First-principles data

At the HSE level, trigonal Li₂AgF₃ (P3̄m1, no. 164) (external pressure of 4.5 GPa) shows an energy at which optical absorption first reaches 10 per micrometre of 5.718 eV, a reflectivity at 589 nm of 5.084 %, a real refractive index (589 nm) of 1.582, an imaginary refractive index (589 nm) of 0.000, a real refractive index (193 nm) of 1.798 and an imaginary refractive index (193 nm) of 0.431.

According to rev-vdW-DF2, SeO2 (Pmc21) (-1.5% biaxial strain in the (100) plane) (remark: doubtful: it relaxed to a cell whose proportions differ from the given one's by over 8%) has an energy at which optical absorption first reaches 10 per micrometre of 3.790 eV, a reflectivity at 589 nm of 17.04 %, a real refractive index (589 nm) of 2.406, an imaginary refractive index (589 nm) of 0.000, a real refractive index (193 nm) of 1.820 and an imaginary refractive index (193 nm) of 1.596. As measured, unstrained SeO2 (P42/mbc) has a refractive index of 1.76 (at 589 nm).

At the MS2 level, cubic ThRhAs (F4̄3m, no. 216) shows an energy at which optical absorption first reaches 10 per micrometre of 1.338 eV, a reflectivity at 589 nm of 44.63 %, a real refractive index (589 nm) of 2.911, an imaginary refractive index (589 nm) of 2.394, a real refractive index (193 nm) of 1.760 and an imaginary refractive index (193 nm) of 2.771.

At the GGA-PBEsol level, tetragonal Ca₃Ga₂O₆ (I4/mmm, no. 139) (ε_[100] = +1%, uniaxial) shows an energy at which optical absorption first reaches 10 per micrometre of 4.383 eV, a reflectivity at 589 nm of 13.38 %, a real refractive index (589 nm) of 2.153, an imaginary refractive index (589 nm) of 0.000, a real refractive index (193 nm) of 2.640 and an imaginary refractive index (193 nm) of 0.823.